We ran r²SCAN on Zn$_2$SnO$_4$ (P$_{4122}$) with 12.5% In substitution for Zn (3.1×10²¹ cm⁻³) (periodic array of neutral dopants, site beside 4 O, at the undoped r2SCAN lattice, a competing form, moved to the site beside 6 O, site symmetry 2) (remark: not checked against measurements) and found that its relative energy versus the ground-state form with site point symmetry 2 is 0.08 eV, its interatomic distance from In averaged over its first nearest neighbors (1NN) is 2.158 Å, its minimum nearest-neighbor bond length d$_{min}$ of In is 2.112 Å, its max. In NN distance is 2.209 Å and its displacement of the In atom from its ideal lattice site is 0.01 Å.
We ran r²SCAN on Zn$_2$SnO$_4$ (P$_{4122}$) with 6.25% Ga substitution for Zn (1.5×10²¹ cm⁻³) (periodic array of neutral dopants, site beside 6 O, at the undoped r2SCAN lattice, a competing form, moved to the site beside 4 O, site symmetry 2) (remark: not checked against measurements) and found that its relative energy versus the ground-state form with site point symmetry 2 is 0.25 eV, its interatomic distance from Ga averaged over its first nearest neighbors (1NN) is 1.894 Å, its minimum nearest-neighbor bond length d$_{min}$ of Ga is 1.880 Å, its max. Ga NN distance is 1.909 Å and its displacement of the Ga atom from its ideal lattice site is 0.02 Å.